HSE06 predicts that L12 NiPt₃ (+4.5% shear, axes [110] and [001]) (remark: doubtful: the cells may be in different spin or electronic states, so their differences needn't come from the stated change) has an energy relative to the unstrained cell of -116.2 meV/atom.
rigid-ion Morse (force field) gives ZnMg₃Si₂O₈ [#8] (uniaxially strained by +2% along [001]) an energy relative to the unstrained cell of 2.716 meV/atom and a uniaxial stress, positive in tension of 4.651 GPa.
PET-OMat-S (machine-learned potential) predicts that Ba4Pt2ZnCuSb4 [Imm2] (-3% uniaxial strain along [001]) has an energy relative to the unstrained cell of 5.497 meV/atom and a uniaxial stress, positive in tension of -1.970 GPa.
r2SCAN+rVV10 gives rhombohedral TiBaO₃ (under biaxial strain of +1.6% in the (0001) plane) an energy relative to the unstrained cell of 6.679 meV/atom and a mean in-plane stress, positive in tension of 4.994 GPa.
SevenNet-0 (machine-learned potential) predicts that CsRbLa2O4 [P-6m2] (+3% biaxial strain in the (0001) plane) has an energy relative to the unstrained cell of 18.50 meV/atom and a mean in-plane stress, positive in tension of 4.617 GPa.
optB88-vdW gives AuAg₂RbS₂ [#12] (under biaxial strain of -0.8% in the (010) plane) (remark: doubtful: it relaxed to a cell whose proportions differ from the given one's by over 8%) an energy relative to the unstrained cell of 0.332 meV/atom and a mean in-plane stress, positive in tension of -0.229 GPa.
PET-OMAD-S (machine-learned potential) gives CaSrBa₂S₄ [#10] (uniaxially strained by +1.5% along [100]) an energy relative to the unstrained cell of 1.177 meV/atom and a uniaxial stress, positive in tension of 0.886 GPa.
PBEsol predicts that Zn₃CdSe₄ [#160] (under biaxial strain of +2.4% in the (11-20) plane) has an energy relative to the unstrained cell of 9.133 meV/atom and a mean in-plane stress, positive in tension of 2.538 GPa.
rigid-ion Morse (force field) gives ZnMg₂O₃ [#139] (uniaxially strained by -1.6% along [001]) an energy relative to the unstrained cell of 1.970 meV/atom and a uniaxial stress, positive in tension of -4.349 GPa.
r²SCAN predicts that Ga₃AgAs₂Se₂ [#115] (under biaxial strain of +2.4% in the (110) plane) has an energy relative to the unstrained cell of 7.182 meV/atom and a mean in-plane stress, positive in tension of 1.955 GPa.
r²SCAN predicts that Cd₅S₃Se₂ [#119] (uniaxially strained by +1% along [001]) has an energy relative to the unstrained cell of 0.213 meV/atom and a uniaxial stress, positive in tension of 0.259 GPa.
optB88-vdW predicts that CaBaAs₂ [#187] (+2% uniaxial deformation along [1-100], cell otherwise fixed) has an energy relative to the unstrained cell of 2.777 meV/atom and a uniaxial stress, positive in tension of 1.395 GPa.
r2SCAN+SOC predicts that AlKSeTe [#24] (uniaxially strained by +3.6% along [010]) has an energy relative to the unstrained cell of 5.030 meV/atom and a uniaxial stress, positive in tension of 1.371 GPa.
r²SCAN gives Hf₂Si [#140] (under biaxial strain of +2.4% in the (001) plane) an energy relative to the unstrained cell of 20.54 meV/atom and a mean in-plane stress, positive in tension of 7.153 GPa.
rVV10 gives TiS₃ [#63] (under biaxial strain of -1.5% in the (010) plane) an energy relative to the unstrained cell of 4.159 meV/atom and a mean in-plane stress, positive in tension of -2.367 GPa.
PET-OMAD-S (machine-learned potential) gives Ga6AlAsSb6 [Imm2] (+1% uniaxial strain along [100], other dimensions held) an energy relative to the unstrained cell of 0.806 meV/atom and a uniaxial stress, positive in tension of 0.918 GPa.
r²SCAN predicts that NiAs-type BaO (under biaxial strain of -1% in the (10-10) plane) has an energy relative to the unstrained cell of 1.946 meV/atom and a mean in-plane stress, positive in tension of -1.359 GPa.
PBEsol predicts that pyrochlore Ti₂Lu₂O₇ (under biaxial strain of +0.5% in the (001) plane) has an energy relative to the unstrained cell of 0.703 meV/atom and a mean in-plane stress, positive in tension of 1.991 GPa.
r2SCAN+D3(BJ) gives PtSn₃S₆Se₂ [#156] (uniaxially strained by -2.4% along [11-20]) an energy relative to the unstrained cell of 5.486 meV/atom and a uniaxial stress, positive in tension of -3.243 GPa.
rVV10 gives AgSr₂LiO₄ [#123] (uniaxially strained by -1.5% along [001]) an energy relative to the unstrained cell of 1.553 meV/atom and a uniaxial stress, positive in tension of -2.345 GPa.
PBEsol gives InAl4P3As2 [Imm2] (-3.6% biaxial strain in the (001) plane) an energy relative to the unstrained cell of 21.51 meV/atom and a mean in-plane stress, positive in tension of -4.461 GPa.
SevenNet-l3i5 (machine-learned potential) predicts that Sn₂AgMgSr [#119] (uniaxially strained by -1.5% along [001]) has an energy relative to the unstrained cell of 0.652 meV/atom and a uniaxial stress, positive in tension of -0.527 GPa.
optPBE-vdW gives Al₂PAs [#115] (uniaxially strained by +1.2% along [001]) an energy relative to the unstrained cell of 0.786 meV/atom and a uniaxial stress, positive in tension of 0.979 GPa.
GFN1-xTB (tight binding) predicts that 1T-PtS2 [P-3m1] (+2.25% shear strain between [1-100] and [0001]) has an energy relative to the unstrained cell of -57.68 meV/atom and a shear stress of 2.265 GPa.